Computed values

MnFeP (P4/nmm) | PET-OMat-S (machine-learned potential) | formation energy per atom: -0.50 eV/atom
PtAg₃ (P2/m) | MACE-MPA-0 (machine-learned potential) | formation energy per atom: 0.03 eV/atom